Computed values

compound & symmetry & system & experimental value & method & remark & result \\
\hline
lead polonide & Fm$\bar{3}$m, no. 225 & - & - & G0W0 from r2SCAN & - & theoretical least direct gap by G0W0, before the exciton 0.71 eV \\
K$_2$Zn$_3$SnP$_4$ (potassium zinc tin phosphide) & C222, no. 21 & bands: hse06, direction: fastest, kelvin: 300, field: 100, length: 50 & - & ensemble Monte Carlo (on r2SCAN's valleys corrected by HSE06) & with imaginary phonons left out, with couplings borrowed from higher states, still rising where the simulation ends & maximum drift velocity of electrons 1.34 10⁷ cm/s \\
Ta-Cu-Al compound TaCuAl & Amm2, no. 38 & (111)-oriented surface & - & r2SCAN & - & surface energy 2.47 J/m² \\
BaZr$_4$Te$_8$ (barium zirconium telluride) & R$\bar{3}$m, no. 166 & - & - & r2SCAN+rVV10 & - & formation energy -1.19 eV per atom \\
Ca$_3$Hf$_2$O$_7$ (calcium hafnium oxide) & Cmc2$_1$, no. 36 & - & - & HSE06 & - & theoretical least direct gap 6.26 eV; theoretical band gap with spin-orbit coupling 6.14 eV \\
LaCdAsO & P4/nmm & - & - & HSE06 & - & theoretical band gap 1.85 eV \\
MgGeP2 & I-42d & - & - & r2SCANh & - & volume 21.9 Å³ per atom \\
Mn-Ir compound Mn$_5$Ir & Cmmm, no. 65 & - & - & r2SCAN, from the optical spectrum & - & plasma energy of the free electrons 3.36 eV \\
Ca$_3$AsN & Pnma, no. 62 & - & - & r2SCAN+rVV10 & - & magnetic moment 0.00 μB per atom \\
Ga$_3$AlP$_4$ (gallium aluminum phosphide) & I$\bar{4}$2m, no. 121 & (102)-oriented surface & - & r2SCAN & - & ionization energy 5.67 eV \\
GaSiO$_3$ & I4$_1$/a, no. 88 & - & - & the Bethe-Salpeter equation (on r2SCAN's bands) & - & binding energy of the lowest singlet exciton by the Bethe-Salpeter equation 1.404 eV; height of the first bright exciton above the lowest singlet 0.000 meV; separation of the lowest singlet from the first that isn't dark 0.000 meV; total oscillator strength of the first bright exciton 2.31 per nm³; best-polarised oscillator strength of the first bright exciton 3.47 per nm³; height of the lowest singlet exciton above the lowest triplet 1556.9 meV \\
aluminum diboride & P6/mmm, no. 191 & - & bulk modulus = 170 GPa & PBEsol & - & bulk modulus 191 GPa \\
CuPd$_{6}$U & P4/mmm & - & - & r2SCAN & - & density 12.38 g/cm³; energy above competing phases 8 meV/atom; cohesive energy 4.66 eV/atom; states at Fermi level 0.47 per eV per atom \\
barium cadmium niobate & P$\bar{3}$m1, no. 164 & - & - & r2SCAN & - & formation energy -2.97 eV per atom \\
barium ditelluride & I4/mcm, no. 140 & temperature: 300 & - & HSE06 & - & lattice thermal conductivity along c at 300 K by the Boltzmann equation in HSE06 1.29 W/(m K) \\
Sr$_2$Pt$_4$As$_3$ (strontium platinum arsenide) & I$\bar{4}$m2, no. 119 & (112)-oriented surface & - & r2SCAN & - & surface energy 0.81 J/m² \\